Relaxed structures from a DFT study of these cases:
- an As dangling bond (backed by two Ga and one Al) with added NH2 near the interface of Al2O3 on As-terminated GaAs(001)
- an As dangling bond (backed by two Ga and one Al) near the interface of Al2O3 on As-terminated GaAs(001)

They can include metastable forms and reference structures, such as a clean host or a free molecule. Learned potentials proposed many of the starting structures, and made any amorphous part.

A periodic cell (Al56As56Ga48H5NO78, charge +1, net moment 1 μB), relaxed in r2SCAN:
244
Lattice="11.3358 0 0 0 11.3358 0 -0.0883 -0.3394 31.3893" pbc="T T T"
As 9.71 3.571 0.051
As 3.599 3.578 0.324
As 7.545 7.349 0.305
As 0.877 0.415 0.385
As 1.866 7.253 0.502
As 10.356 10.016 0.583
As 4.858 10.185 0.755
As 6.582 0.628 0.92
Ga 8.624 5.35 1.41
Ga 11.22 2.573 1.623
Ga 5.402 2.733 1.761
Ga 2.824 5.384 1.781
Ga 5.937 8.243 1.906
Ga 2.781 11.085 1.902
Ga 0.194 8.195 2.001
Ga 8.616 10.993 2.084
As 7.109 4.038 3.009
As 9.917 6.74 3.122
As 1.359 3.939 3.156
As 4.333 6.821 3.155
As 4.162 1.23 3.3
As 9.974 1.23 3.296
As 1.509 9.652 3.405
As 7.19 9.604 3.468
Ga 8.45 2.639 4.577
Ga 5.735 5.391 4.557
Ga 11.313 5.35 4.587
Ga 2.762 2.63 4.688
Ga 8.614 8.118 4.718
Ga 2.93 8.156 4.689
Ga 0.029 11.104 4.716
Ga 5.647 11.105 4.677
As 7.094 1.186 6.039
As 4.277 4.017 6.024
As 1.435 6.746 6.026
As 1.427 1.17 6.127
As 9.89 3.985 6.051
As 7.109 6.757 6.078
As 4.278 9.641 6.086
As 9.981 9.618 6.085
Ga 5.663 2.582 7.447
Ga 8.512 11.054 7.438
Ga 11.304 2.564 7.483
Ga 2.851 5.381 7.474
Ga 8.505 5.363 7.505
Ga 0.059 8.185 7.463
Ga 5.701 8.217 7.469
Ga 2.847 11.051 7.501
As 9.909 1.122 8.89
As 4.276 1.151 8.883
As 1.416 3.961 8.887
As 7.074 3.954 8.904
As 4.261 6.814 8.884
As 9.943 6.793 8.88
As 1.437 9.604 8.895
As 7.11 9.637 8.877
Ga 2.836 2.544 10.296
Ga 8.484 2.527 10.303
Ga -0.009 5.362 10.301
Ga 5.669 5.397 10.293
Ga 2.846 8.206 10.322
Ga 8.516 8.199 10.282
Ga -0.012 11.005 10.278
Ga 5.702 11.071 10.284
As 1.418 1.079 11.667
As 4.253 3.992 11.701
As 9.868 3.969 11.717
As 1.414 6.758 11.72
As 7.112 6.782 11.72
As 9.895 9.604 11.722
As 4.284 9.654 11.69
As 7.108 1.115 11.755
Ga 11.286 2.476 13.016
Ga 5.703 2.61 13.096
Ga 11.274 8.132 13.097
Ga 5.707 8.241 13.075
Ga 2.873 11.058 13.109
Ga 8.454 5.348 13.212
Ga 2.821 5.354 13.157
Ga 8.509 11.003 13.186
As 1.367 3.817 14.432
As 1.421 9.537 14.416
As 9.931 1.123 14.54
As 4.261 1.245 14.474
As 4.306 6.854 14.496
As 9.913 6.746 14.63
As 7.034 9.609 14.616
As 7.04 3.935 14.675
Ga 0.205 11.1 15.813
Ga 5.642 -0.141 15.903
Ga 11.227 5.072 15.902
Ga 2.845 8.225 15.905
Ga 2.803 2.551 15.984
Ga 5.477 5.339 16.018
Ga 8.446 8.161 16.046
Ga 8.534 2.489 16.067
As 1.912 6.122 16.993
As 9.99 9.738 17.083
As 3.708 10.236 17.157
As 1.869 0.658 17.396
As 3.683 4.4 17.442
As 7.091 1.02 17.508
As 10.138 3.611 17.492
As 7.034 6.685 17.522
H 6.07 2.133 17.765
H 1.435 6.379 18.404
Al 8.688 5.196 18.597
Al 10.034 9.833 19.458
Al 4.228 10.246 19.518
O 9.706 6.103 19.707
Al 6.361 7.387 19.745
O 10.88 8.312 19.977
O 5.031 8.708 20.027
O 8.401 10.142 20.019
O 5.316 0.273 20.088
O 8.163 4.31 20.141
O 2.555 10.296 20.178
Al 7.258 0.086 20.325
O 2.703 1.963 20.273
O 2.207 7.467 20.253
Al 1.46 0.554 20.442
O 5.447 3.226 20.412
Al 1.179 9.051 20.414
O 0.054 10.638 20.405
O 5.105 6.238 20.469
O 8.225 1.574 20.561
Al 4.421 1.768 20.584
O 0.234 1.94 20.612
O 0.322 4.611 20.63
Al 3.912 7.529 20.735
Al 7.215 3.043 20.808
O 2.811 4.662 20.817
Al 1.514 5.888 20.814
O 7.711 7.746 20.813
Al 9.856 4.741 20.942
Al 9.566 7.404 20.936
Al 1.503 3.247 20.958
Al 4.562 4.672 21.139
Al 9.959 1.636 21.292
Al 7.822 9.162 21.961
O 9.66 3.243 22.068
O 9.574 8.891 22.145
O 7.203 10.86 22.117
O 9.694 6.038 22.188
O 1.041 9.032 22.187
O 1.744 0.591 22.298
O 4.369 1.666 22.348
Al 10.912 10.097 22.417
O 10.12 0.372 22.494
O 1.276 6.34 22.528
O 3.724 7.681 22.469
O 6.972 2.857 22.58
O 1.442 3.417 22.903
O 4.812 4.485 22.855
O 4.134 10.218 22.912
Al 3.38 0.357 23.034
Al 2.029 7.874 23.053
O 6.623 8.483 23.207
Al 4.881 8.777 23.311
Al 5.41 2.587 23.444
Al 8.53 3.022 23.412
Al 1.314 1.77 23.592
Al 1.258 5.032 23.733
Al 7.475 0.19 23.76
Al 9.476 5.903 23.919
O 8.603 1.509 24.23
O 11.172 10.297 24.208
O 8.414 4.477 24.334
O 5.975 0.898 24.368
O 2.717 1.097 24.506
O 8.697 7.374 24.454
Al 10.01 0.372 24.553
O -0.07 1.756 24.624
Al 4.545 5.024 24.593
O 2.723 5.589 24.593
O 8.614 10.369 24.554
O 11.039 5.34 24.662
O 2.02 8.448 24.704
Al 6.682 7.628 24.862
O 4.917 3.288 24.953
O 6.216 5.898 25.016
O 4.874 8.211 24.978
Al 9.067 8.852 25.363
Al 0.737 9.485 25.428
Al 7.417 4.83 25.807
Al 3.435 8.969 25.869
Al 5.58 0.332 26.01
O 4.215 10.564 25.953
Al 2.824 0.51 26.194
O 7.528 8.486 26.29
O 10.678 8.715 26.307
Al -0.066 1.931 26.412
Al 2.7 6.009 26.403
O 1.879 10.31 26.418
O 10.253 0.45 26.497
O 4.105 4.998 26.492
Al 10.766 5.101 26.513
O 8.881 5.574 26.551
Al 4.682 3.348 26.733
O 4.424 1.482 26.845
O 1.671 1.831 26.81
O 6.959 0.025 26.943
O 10.538 3.419 26.933
O 1.107 5.569 26.944
O 6.502 3.788 26.968
O 3.132 7.647 27.022
Al 7.668 8.37 28.019
Al 11.07 8.644 28.125
Al 10.273 0.247 28.273
Al 8.747 5.604 28.32
O 3.722 3.116 28.441
Al 1.7 2.324 28.547
O 10.477 5.491 28.48
O 7.365 6.701 28.499
O 9.363 8.565 28.649
Al 6.907 0.088 28.664
O 11.141 1.718 28.674
Al 6.769 3.53 28.742
O 0.992 7.587 28.689
O 0.156 10.301 28.675
Al 4.412 1.359 28.753
Al 2.901 7.664 28.839
O 8.449 3.97 28.862
Al 0.976 5.685 28.895
O 5.106 -0.276 29
O 6.199 1.892 29.005
Al 10.479 3.476 28.959
O 8.763 -0.041 29.142
O 2.627 0.864 29.073
O 0.989 3.835 29.073
O 2.844 5.839 29.092
O 4.797 7.749 29.34
O 7.06 9.498 29.251
O 5.634 4.826 29.418
O 2.916 9.419 29.362
Al 3.869 4.464 29.644
Al 1.717 10.714 29.558
Al 6.068 6.54 29.77
Al 4.716 9.514 29.754
Al 8.755 9.671 30.012
H 6.857 0.451 30.85
N 0.482 5.948 30.788
H 10.976 6.521 30.805
H 0.195 5.078 31.249

A periodic cell (Al56As56Ga48H5NO78, charge +1, net moment 1 μB), relaxed in r2SCAN:
244
Lattice="11.3358 0 0 0 11.3358 0 -0.0883 -0.3394 31.3893" pbc="T T T"
As 9.775 3.648 0.115
As 3.628 3.556 0.3
As 7.541 7.328 0.31
As 0.884 0.437 0.378
H 0.048 6.117 0.441
N 0.398 7.081 0.375
As 2.327 7.257 0.538
As 10.279 10.132 0.556
As 4.851 10.145 0.726
As 6.547 0.606 0.908
Ga 8.547 5.322 1.451
Ga 11.225 2.575 1.667
Ga 5.38 2.68 1.77
Ga 2.907 5.281 1.854
Ga 5.941 8.219 1.91
Ga 11.095 8.231 1.946
Ga 2.757 11.015 1.886
Ga 8.554 11.041 2.112
As 7.084 3.966 3.032
As 1.352 3.926 3.188
As 9.778 6.671 3.22
As 4.387 6.763 3.196
As 1.45 9.463 3.248
As 4.119 1.172 3.296
As 9.982 1.207 3.319
As 7.172 9.59 3.478
Ga 8.439 2.591 4.615
Ga 5.752 5.324 4.611
Ga 11.295 5.33 4.633
Ga 2.748 2.582 4.714
Ga 2.897 8.079 4.662
Ga 0.031 10.991 4.662
Ga 5.612 11.067 4.692
Ga 8.535 8.1 4.801
As 4.26 3.967 6.044
As 1.418 6.712 6.048
As 1.397 1.087 6.095
As 7.067 1.14 6.053
As 9.87 3.947 6.07
As 7.07 6.711 6.137
As 4.225 9.589 6.065
As 9.963 9.585 6.096
Ga 5.645 2.537 7.478
Ga 11.282 2.494 7.483
Ga 2.83 5.331 7.501
Ga 8.494 5.326 7.548
Ga 0.034 8.154 7.487
Ga 5.642 8.178 7.495
Ga 2.822 11.005 7.51
Ga 8.49 11.018 7.467
As 4.253 1.101 8.888
As 9.887 1.082 8.909
As 1.392 3.899 8.884
As 7.056 3.913 8.922
As 4.227 6.769 8.909
As 9.929 6.763 8.898
As 1.414 9.568 8.907
As 7.078 9.593 8.883
Ga 2.817 2.493 10.315
Ga 8.467 2.494 10.334
Ga -0.024 5.319 10.309
Ga 5.654 5.358 10.319
Ga 2.815 8.166 10.347
Ga 8.491 8.164 10.308
Ga 5.676 11.03 10.308
Ga 11.303 10.962 10.307
As 1.397 1.04 11.686
As 4.234 3.948 11.709
As 9.849 3.953 11.724
As 1.392 6.712 11.729
As 7.089 6.746 11.741
As 4.246 9.618 11.701
As 9.874 9.566 11.743
As 7.09 1.073 11.764
Ga 11.255 2.451 13.018
Ga 5.687 2.57 13.111
Ga 11.26 8.085 13.12
Ga 5.682 8.22 13.087
Ga 2.804 5.313 13.172
Ga 2.835 11.008 13.15
Ga 8.492 10.979 13.22
Ga 8.451 5.333 13.252
As 1.36 3.768 14.437
As 9.952 1.091 14.539
As 4.259 1.193 14.486
As 4.285 6.813 14.502
As 1.38 9.491 14.46
As 7.035 9.543 14.616
As 7.034 3.89 14.685
As 9.908 6.728 14.673
Ga 11.226 5.029 15.906
Ga 2.824 8.175 15.924
Ga 0.108 10.973 15.898
Ga 5.658 11.132 15.902
Ga 2.795 2.493 15.992
Ga 5.481 5.308 16.018
Ga 8.531 2.424 16.078
Ga 8.533 8.224 16.118
As 1.915 6.053 17.014
As 3.698 10.197 17.142
As 9.568 10.152 17.13
As 1.845 0.607 17.391
As 3.701 4.337 17.437
As 7.035 1.019 17.54
As 10.125 3.576 17.494
As 7.037 6.689 17.483
H 5.937 2.105 17.717
H 1.414 6.263 18.434
Al 8.683 5.201 18.549
Al 10.035 9.835 19.39
Al 4.239 10.248 19.484
O 9.726 6.108 19.641
Al 6.388 7.384 19.702
O 10.9 8.32 19.935
O 5.067 8.724 20.007
O 5.303 0.274 20.077
O 8.174 4.327 20.117
O 8.407 10.12 20.105
O 2.72 1.977 20.24
O 2.242 7.498 20.204
O 2.573 10.303 20.162
Al 7.263 0.114 20.255
Al 1.474 0.558 20.376
O 5.468 3.233 20.396
O 5.124 6.245 20.432
Al 1.192 9.066 20.372
O 0.055 10.642 20.397
O 8.249 1.588 20.546
Al 4.435 1.779 20.549
O 0.251 1.948 20.58
O 0.345 4.619 20.58
Al 1.537 5.908 20.711
Al 3.942 7.543 20.691
Al 7.235 3.057 20.782
O 2.831 4.676 20.77
O 7.734 7.734 20.775
Al 1.525 3.257 20.892
Al 9.877 4.744 20.868
Al 9.582 7.413 20.87
Al 4.581 4.683 21.096
Al 9.977 1.648 21.259
Al 7.865 9.225 21.84
O 9.688 3.262 22.039
O 9.714 6.045 22.111
O 9.599 8.886 22.129
O 7.191 10.905 22.096
O 1.064 9.047 22.151
O 1.765 0.597 22.255
O 4.391 1.681 22.324
O 1.314 6.362 22.441
O 3.762 7.698 22.429
Al 10.928 10.106 22.354
O 10.14 0.391 22.48
O 6.999 2.901 22.565
O 1.478 3.419 22.838
O 4.833 4.509 22.819
Al 3.394 0.376 22.997
Al 2.063 7.893 22.99
O 4.12 10.222 22.978
O 6.669 8.512 23.166
Al 4.925 8.788 23.267
Al 5.438 2.599 23.416
Al 8.559 3.05 23.385
Al 1.335 1.781 23.527
Al 1.31 5.041 23.607
Al 7.494 0.213 23.724
Al 9.505 5.931 23.818
O 8.624 1.538 24.206
O 11.181 10.299 24.172
O 5.999 0.929 24.345
O 8.487 4.501 24.345
O 8.75 7.372 24.44
Al 10.031 0.391 24.488
O 2.728 1.125 24.475
Al 4.595 5.044 24.545
O 11.08 5.335 24.532
O 2.747 5.596 24.52
O 8.638 10.403 24.543
O -0.043 1.778 24.572
O 2.039 8.43 24.664
Al 6.723 7.656 24.81
O 4.966 3.319 24.93
O 4.903 8.214 24.944
O 6.277 5.921 25.003
Al 9.112 8.877 25.311
Al 0.765 9.488 25.373
Al 7.493 4.883 25.812
Al 3.459 8.994 25.811
Al 5.602 0.358 25.977
O 4.242 10.582 25.954
Al 2.846 0.526 26.155
Al -0.03 1.963 26.341
Al 10.786 5.061 26.303
Al 2.71 6.054 26.287
O 7.572 8.496 26.253
O 10.72 8.726 26.287
O 4.104 5.033 26.449
O 1.904 10.318 26.363
O 10.295 0.504 26.496
O 9.012 5.594 26.594
Al 4.72 3.389 26.704
O 4.447 1.513 26.814
O 1.682 1.829 26.815
O 1.075 5.627 26.837
O 6.978 0.049 26.913
O 10.632 3.456 26.91
O 6.548 3.846 26.955
O 3.111 7.67 26.98
Al 7.709 8.373 27.977
Al 11.103 8.673 28.098
Al 10.313 0.31 28.266
O 3.773 3.145 28.414
Al 8.853 5.625 28.374
O 7.433 6.703 28.486
Al 6.928 0.129 28.626
Al 1.679 2.324 28.552
O 9.399 8.587 28.629
Al 4.439 1.39 28.716
Al 6.813 3.56 28.72
Al 1.028 5.668 28.668
O 0.983 7.557 28.736
O 0.19 10.329 28.658
O 11.164 1.776 28.756
O 10.546 5.496 28.771
Al 2.939 7.674 28.8
O 8.5 3.982 28.866
O 5.132 -0.246 28.988
O 6.236 1.919 28.975
O 2.837 5.845 29.042
O 8.783 -0.007 29.105
O 2.652 0.892 29.075
Al 10.523 3.543 29.1
O 1.06 3.888 29.093
O 7.082 9.503 29.206
O 4.824 7.755 29.288
O 2.936 9.425 29.328
O 5.657 4.849 29.397
Al 1.75 10.736 29.548
Al 3.893 4.474 29.622
Al 6.109 6.554 29.737
Al 4.752 9.527 29.713
Al 8.762 9.711 29.953
H 6.879 0.421 30.851
H -0.041 7.158 30.905

A periodic cell (Al56As56Ga48H5NO78, charge +2), relaxed in r2SCAN:
244
Lattice="11.3358 0 0 0 11.3358 0 -0.0883 -0.3394 31.3893" pbc="T T T"
As 9.712 3.579 0.054
As 3.588 3.586 0.328
As 7.538 7.345 0.314
As 0.878 0.415 0.384
As 1.858 7.262 0.501
As 10.345 10.024 0.589
As 4.854 10.185 0.756
As 6.575 0.634 0.93
Ga 8.613 5.349 1.407
Ga 11.222 2.567 1.611
Ga 5.39 2.74 1.756
Ga 2.82 5.394 1.779
Ga 5.932 8.243 1.902
Ga 2.777 11.086 1.897
Ga 0.179 8.203 1.992
Ga 8.608 10.999 2.086
As 7.101 4.04 3.007
As 1.354 3.944 3.148
As 9.911 6.74 3.119
As 4.327 6.825 3.155
As 4.153 1.235 3.297
As 9.97 1.235 3.294
As 1.502 9.655 3.401
As 7.186 9.606 3.467
Ga 8.443 2.643 4.574
Ga 5.73 5.391 4.556
Ga 11.311 5.355 4.589
Ga 2.75 2.636 4.687
Ga 8.615 8.119 4.72
Ga 2.927 8.161 4.686
Ga 0.022 11.107 4.715
Ga 5.639 11.111 4.675
As 7.087 1.192 6.032
As 4.267 4.023 6.016
As 9.883 3.991 6.043
As 1.429 6.754 6.019
As 1.419 1.176 6.123
As 7.104 6.761 6.07
As 4.271 9.646 6.082
As 9.974 9.623 6.083
Ga 8.505 11.063 7.444
Ga 5.657 2.587 7.45
Ga 11.296 2.574 7.489
Ga 2.845 5.387 7.479
Ga 8.5 5.369 7.511
Ga 0.054 8.186 7.47
Ga 5.696 8.221 7.473
Ga 2.841 11.056 7.504
As 9.903 1.132 8.886
As 4.268 1.161 8.874
As 1.411 3.971 8.881
As 7.065 3.963 8.897
As 4.253 6.82 8.877
As 9.935 6.799 8.876
As 1.43 9.611 8.89
As 7.103 9.644 8.871
Ga 8.478 2.538 10.314
Ga 2.835 2.555 10.304
Ga -0.014 5.369 10.315
Ga 5.66 5.403 10.303
Ga 2.84 8.213 10.332
Ga 8.508 8.206 10.292
Ga -0.017 11.014 10.288
Ga 5.693 11.078 10.293
As 1.416 1.092 11.658
As 7.096 1.128 11.749
As 4.244 4.003 11.699
As 9.859 3.981 11.717
As 1.415 6.764 11.717
As 7.1 6.789 11.713
As 9.89 9.612 11.718
As 4.273 9.664 11.688
Ga 11.283 2.483 13.024
Ga 5.697 2.622 13.112
Ga 11.27 8.141 13.111
Ga 5.703 8.251 13.086
Ga 2.861 11.071 13.122
Ga 2.818 5.366 13.176
Ga 8.447 5.366 13.226
Ga 8.503 11.011 13.198
As 1.365 3.825 14.428
As 1.417 9.544 14.413
As 9.93 1.13 14.529
As 4.249 1.259 14.472
As 4.301 6.868 14.497
As 9.907 6.76 14.629
As 7.028 9.618 14.61
As 7.033 3.952 14.674
Ga 0.179 11.081 15.845
Ga 5.641 -0.13 15.902
Ga 11.221 5.085 15.904
Ga 2.841 8.242 15.913
Ga 2.794 2.561 15.998
Ga 5.48 5.363 16.034
Ga 8.535 2.491 16.064
Ga 8.472 8.205 16.087
As 1.906 6.139 16.984
As 9.952 9.794 17.107
As 3.708 10.251 17.157
As 1.863 0.664 17.393
As 3.675 4.419 17.443
As 7.102 1.023 17.488
As 10.141 3.614 17.479
As 7.044 6.697 17.518
H 6.077 2.133 17.757
H 1.427 6.414 18.387
Al 8.691 5.194 18.599
Al 10.025 9.823 19.463
Al 4.231 10.24 19.523
O 9.712 6.093 19.707
Al 6.365 7.38 19.751
O 10.876 8.303 19.986
O 5.032 8.7 20.021
O 5.326 0.266 20.087
O 8.168 4.296 20.13
O 8.39 10.118 20.055
O 2.208 7.456 20.246
O 2.555 10.288 20.168
O 2.708 1.952 20.268
Al 7.255 0.072 20.36
Al 1.461 0.543 20.449
O 5.45 3.219 20.407
Al 1.175 9.042 20.41
O 0.053 10.63 20.407
O 5.107 6.229 20.462
O 8.225 1.561 20.555
Al 4.425 1.761 20.585
O 0.237 1.931 20.61
O 0.327 4.601 20.624
Al 3.912 7.519 20.73
Al 7.218 3.034 20.805
O 2.816 4.654 20.813
Al 1.518 5.879 20.816
O 7.717 7.726 20.816
Al 9.862 4.729 20.941
Al 9.572 7.392 20.942
Al 1.509 3.238 20.954
Al 4.567 4.664 21.139
Al 9.963 1.624 21.289
Al 7.831 9.157 21.949
O 9.661 3.231 22.061
O 7.199 10.854 22.136
O 9.701 6.023 22.187
O 9.58 8.876 22.157
O 1.048 9.026 22.184
O 1.751 0.583 22.297
O 4.374 1.659 22.348
Al 10.915 10.086 22.415
O 10.12 0.362 22.494
O 1.28 6.334 22.527
O 3.729 7.672 22.464
O 6.975 2.85 22.576
O 1.449 3.411 22.897
O 4.817 4.477 22.853
O 4.138 10.209 22.909
Al 3.387 0.349 23.035
Al 2.036 7.869 23.05
O 6.632 8.473 23.2
Al 4.89 8.768 23.304
Al 5.414 2.582 23.443
Al 8.533 3.012 23.409
Al 1.322 1.765 23.585
Al 1.264 5.025 23.728
Al 7.478 0.183 23.774
Al 9.482 5.893 23.917
O 8.606 1.503 24.232
O 11.181 10.294 24.206
O 8.421 4.467 24.333
O 5.976 0.894 24.371
Al 10.015 0.365 24.544
O 2.72 1.09 24.506
O 8.702 7.362 24.456
O -0.066 1.755 24.611
Al 4.551 5.019 24.59
O 2.728 5.582 24.589
O 8.622 10.364 24.562
O 11.046 5.33 24.661
O 2.028 8.444 24.703
Al 6.691 7.619 24.855
O 4.923 3.284 24.953
O 6.22 5.89 25.014
O 4.882 8.204 24.973
Al 9.074 8.843 25.359
Al 0.744 9.48 25.425
Al 7.422 4.821 25.802
Al 3.446 8.959 25.861
Al 5.579 0.326 26.008
O 4.214 10.557 25.953
Al 2.824 0.501 26.191
O 7.534 8.476 26.29
O 10.684 8.709 26.305
Al -0.059 1.931 26.39
Al 2.703 6.004 26.393
O 1.878 10.305 26.426
O 10.262 0.456 26.497
O 4.106 4.993 26.495
Al 10.773 5.096 26.508
O 8.888 5.563 26.551
Al 4.687 3.344 26.73
O 4.425 1.477 26.846
O 1.671 1.823 26.814
O 6.959 0.017 26.94
O 10.552 3.413 26.937
O 1.112 5.568 26.946
O 6.506 3.784 26.97
O 3.139 7.64 27.019
Al 7.674 8.365 28.017
Al 11.077 8.643 28.117
Al 10.28 0.254 28.269
Al 8.752 5.594 28.317
O 3.733 3.111 28.445
Al 1.691 2.316 28.549
O 10.483 5.482 28.486
O 7.378 6.697 28.509
O 9.371 8.565 28.649
Al 6.91 0.089 28.657
Al 4.416 1.355 28.745
O 11.145 1.717 28.7
Al 6.775 3.524 28.738
O 0.997 7.587 28.69
O 0.155 10.3 28.68
Al 2.905 7.662 28.83
Al 10.487 3.477 28.945
O 8.457 3.961 28.866
Al 0.983 5.683 28.891
O 5.111 -0.278 29.005
O 6.206 1.886 29.008
O 8.767 -0.034 29.14
O 2.63 0.864 29.081
O 0.997 3.834 29.078
O 2.849 5.841 29.103
O 4.804 7.747 29.341
O 7.069 9.495 29.254
O 5.641 4.821 29.425
O 2.921 9.415 29.365
Al 1.722 10.711 29.544
Al 3.874 4.463 29.634
Al 4.722 9.511 29.748
Al 6.072 6.535 29.766
Al 8.766 9.679 29.994
N 0.486 5.949 30.787
H 10.977 6.517 30.796
H 6.854 0.458 30.862
H 0.2 5.078 31.248

A periodic cell (Al56As56Ga48H5NO78, charge +2), relaxed in r2SCAN:
244
Lattice="11.3358 0 0 0 11.3358 0 -0.0883 -0.3394 31.3893" pbc="T T T"
As 9.775 3.643 0.106
As 3.613 3.604 0.329
N 0.342 7.047 0.331
As 7.541 7.32 0.314
As 0.882 0.438 0.378
H 0.009 6.077 0.398
As 2.25 7.306 0.614
As 10.28 10.134 0.551
As 4.856 10.151 0.726
As 6.546 0.616 0.91
Ga 8.545 5.309 1.443
Ga 11.228 2.573 1.655
Ga 5.371 2.686 1.77
Ga 2.866 5.326 1.883
Ga 5.942 8.217 1.906
Ga 11.077 8.201 1.904
Ga 2.763 11.012 1.873
Ga 8.556 11.04 2.107
As 7.091 3.956 3.033
As 1.348 3.917 3.195
As 9.781 6.652 3.217
As 4.402 6.764 3.208
As 1.465 9.425 3.202
As 4.117 1.167 3.293
As 9.992 1.2 3.312
As 7.177 9.586 3.473
Ga 8.446 2.582 4.61
Ga 5.762 5.316 4.604
Ga 11.3 5.322 4.634
Ga 0.035 10.979 4.646
Ga 2.752 2.578 4.708
Ga 2.905 8.074 4.656
Ga 5.616 11.062 4.683
Ga 8.544 8.091 4.788
As 7.071 1.134 6.044
As 4.265 3.963 6.037
As 1.423 6.71 6.041
As 1.402 1.073 6.081
As 9.872 3.942 6.066
As 7.078 6.708 6.131
As 4.227 9.589 6.059
As 9.974 9.578 6.083
Ga 5.649 2.535 7.467
Ga 11.283 2.489 7.472
Ga 2.837 5.329 7.489
Ga 8.496 5.324 7.542
Ga 0.042 8.148 7.48
Ga 5.645 8.176 7.481
Ga 2.827 11.002 7.503
Ga 8.496 11.017 7.454
As 4.261 1.097 8.878
As 9.895 1.075 8.897
As 1.404 3.891 8.869
As 7.06 3.907 8.912
As 4.235 6.765 8.896
As 9.938 6.755 8.89
As 1.422 9.563 8.899
As 7.087 9.586 8.867
Ga 2.827 2.492 10.305
Ga 8.472 2.49 10.322
Ga -0.018 5.31 10.298
Ga 5.655 5.355 10.308
Ga 2.825 8.163 10.337
Ga 8.494 8.157 10.295
Ga -0.024 10.959 10.297
Ga 5.686 11.027 10.294
As 1.41 1.035 11.671
As 4.241 3.944 11.699
As 9.86 3.94 11.713
As 1.405 6.705 11.716
As 7.097 6.737 11.725
As 4.264 9.611 11.69
As 9.88 9.561 11.725
As 7.096 1.07 11.752
Ga 11.274 2.445 13.012
Ga 5.697 2.57 13.105
Ga 11.262 8.084 13.104
Ga 5.692 8.206 13.08
Ga 2.855 11.011 13.131
Ga 2.813 5.312 13.166
Ga 8.452 5.32 13.235
Ga 8.498 10.97 13.203
As 1.364 3.773 14.428
As 1.401 9.487 14.426
As 9.943 1.091 14.524
As 4.26 1.199 14.474
As 4.291 6.813 14.494
As 9.913 6.716 14.643
As 7.03 9.556 14.606
As 7.038 3.891 14.678
Ga 0.156 11.018 15.845
Ga 11.227 5.033 15.902
Ga 2.83 8.181 15.916
Ga 5.649 11.14 15.899
Ga 2.8 2.505 15.983
Ga 5.479 5.308 16.016
Ga 8.542 2.433 16.067
Ga 8.491 8.18 16.084
As 1.915 6.066 17.001
As 9.777 9.936 17.102
As 3.698 10.202 17.142
As 1.854 0.619 17.38
As 3.693 4.348 17.435
As 7.084 0.98 17.513
As 10.131 3.579 17.488
As 7.031 6.68 17.489
H 6.039 2.09 17.741
H 1.421 6.298 18.416
Al 8.688 5.199 18.557
Al 10.035 9.842 19.425
Al 4.238 10.255 19.492
O 9.723 6.111 19.649
Al 6.381 7.391 19.712
O 10.895 8.324 19.953
O 5.059 8.727 20.006
O 5.314 0.283 20.072
O 8.175 4.324 20.115
O 8.406 10.13 20.084
O 2.717 1.976 20.242
O 2.234 7.498 20.208
O 2.569 10.312 20.161
Al 7.261 0.109 20.288
Al 1.471 0.563 20.405
O 5.465 3.238 20.395
O 5.119 6.25 20.435
Al 1.19 9.069 20.381
O 0.056 10.65 20.395
O 8.24 1.59 20.546
Al 4.433 1.784 20.558
O 0.247 1.952 20.587
O 0.341 4.624 20.585
Al 1.533 5.911 20.731
Al 3.935 7.546 20.699
Al 7.232 3.061 20.79
O 2.828 4.68 20.775
O 7.73 7.743 20.779
Al 1.522 3.261 20.902
Al 9.874 4.747 20.881
Al 9.579 7.414 20.882
Al 4.578 4.688 21.105
Al 9.973 1.653 21.269
Al 7.855 9.212 21.871
O 9.68 3.265 22.044
O 9.706 6.049 22.121
O 9.593 8.893 22.134
O 7.197 10.897 22.105
O 1.061 9.055 22.159
O 1.763 0.602 22.268
O 4.388 1.687 22.328
O 3.754 7.702 22.435
Al 10.924 10.11 22.377
O 10.137 0.394 22.484
O 1.305 6.367 22.455
O 6.995 2.903 22.57
O 1.474 3.425 22.845
O 4.831 4.513 22.826
Al 3.395 0.38 23.009
Al 2.057 7.897 23.003
O 4.129 10.23 22.956
O 6.659 8.509 23.175
Al 4.915 8.792 23.277
Al 5.434 2.604 23.424
Al 8.554 3.054 23.395
Al 1.332 1.788 23.542
Al 1.303 5.044 23.623
Al 7.494 0.215 23.736
Al 9.497 5.933 23.832
O 8.622 1.54 24.214
O 11.183 10.31 24.185
O 5.995 0.932 24.347
O 8.477 4.505 24.351
O 8.742 7.379 24.446
Al 10.03 0.398 24.509
O 2.728 1.129 24.483
O 11.072 5.337 24.545
O 2.743 5.603 24.527
O -0.046 1.788 24.587
Al 4.588 5.048 24.553
O 8.637 10.404 24.55
O 2.035 8.441 24.674
Al 6.712 7.658 24.824
O 4.958 3.323 24.936
O 6.267 5.924 25.012
O 4.894 8.221 24.953
Al 9.103 8.878 25.326
Al 0.761 9.495 25.388
Al 7.484 4.885 25.82
Al 3.454 9 25.825
Al 5.598 0.364 25.981
O 4.238 10.59 25.952
Al 2.842 0.532 26.163
Al 10.779 5.071 26.32
Al 2.706 6.06 26.295
O 7.563 8.499 26.262
O 10.714 8.731 26.295
Al -0.031 1.97 26.36
O 1.902 10.323 26.378
O 10.291 0.508 26.5
O 4.094 5.033 26.46
O 9.001 5.599 26.599
Al 4.712 3.392 26.71
O 4.444 1.519 26.823
O 1.685 1.839 26.82
O 1.073 5.632 26.845
O 6.976 0.057 26.914
O 10.624 3.464 26.929
O 6.538 3.847 26.962
O 3.107 7.674 26.99
Al 7.7 8.374 27.987
Al 11.096 8.674 28.105
Al 10.311 0.313 28.27
O 3.751 3.145 28.43
Al 8.843 5.629 28.379
O 7.424 6.705 28.494
Al 6.925 0.134 28.627
Al 1.699 2.339 28.555
O 9.391 8.589 28.634
Al 4.435 1.389 28.721
O 11.169 1.777 28.747
Al 6.806 3.563 28.727
Al 1.024 5.675 28.677
O 0.977 7.562 28.744
O 0.184 10.331 28.665
O 10.539 5.502 28.763
Al 2.932 7.679 28.81
O 8.493 3.985 28.871
O 5.13 -0.246 28.986
O 6.227 1.923 28.983
O 8.779 0.001 29.107
O 2.652 0.895 29.086
Al 10.523 3.542 29.074
O 1.055 3.895 29.097
O 2.828 5.856 29.063
O 7.077 9.508 29.215
O 4.82 7.757 29.296
O 2.934 9.429 29.338
O 5.646 4.848 29.404
Al 1.746 10.739 29.546
Al 3.881 4.484 29.63
Al 6.1 6.553 29.744
Al 4.752 9.53 29.714
Al 8.76 9.721 29.951
H 6.879 0.428 30.854
H -0.077 7.118 30.851
